We ran MEAM (force field) on the (0001) face of hcp rhodium (17.5 Å thick film) and found that its surface energy is 2.5 J/m2.
When the (110) face of TiPdSi (space group F$\bar{4}$3m) (6.2 Å thick film) is calculated with WC (remark: doubtful: it includes the strain energy of another functional's geometry), the surface energy is 2.3 J/m2.
When the (11-20) surface of HfNbCN (space group R3m) (6.3 Å film) is calculated with MACE-MPA-0 (machine-learned potential), the surface energy is 2.5 J/m2.
We ran LDA on the (001) face of MgZnO$_2$ (space group I4$_1$/amd) (8.5 Å thick film) (remark: doubtful: it includes the strain energy of another functional's geometry) and found that its surface energy is 1.2 J/m2.
We ran r2SCAN on the (101) surface of theta-Al2Cu (space group I4/mcm) (7.5 Å film) and found that its surface energy is 1.2 J/m2.
We ran PBE on the (010) face of monoclinic hafnium oxide (space group P2$_1$/c) (7.8 Å thick film) (remark: doubtful: it includes the strain energy of another functional's geometry) and found that its surface energy is 2.5 J/m2.
When the (101) face of ε-titanium hydride (space group I4/mmm) (12.7 Å thick film) is calculated with PBE, the surface energy is 1.3 J/m2.
When the (100) surface of rutile VO2 (space group P42/mnm) (9.1 Å film) is calculated with MACE-MPA-0 (machine-learned potential), the surface energy is 0.8 J/m2.